Q: What does PET-MAD, on structures that it relaxed and DFT didn't give for the (001) surface of HfIr4Sc2Ti [Pm, #6] (remark: on the first side of (001), with the saddle 0.67 eV below the gas)?
A: The E_a(CO(g) dissociative adsorption, MLIP//MLIP) is 0.00 eV.